DFT results

Fe3Ir (P4/mmm) was studied in r2SCAN, where its saturation magnetization equals 2.20 T and its spin polarisation at the Fermi level equals -23 %.